Ru3Ir2Co(10-10) slab in P-3m1, trigonal, 9.2 Å thick; GGA-PBEsol; total magnetic moment per atom 0.25 μB/atom
RhCo2Pt in I-4m2; HSE; total magnetic moment per atom 1.38 μB/atom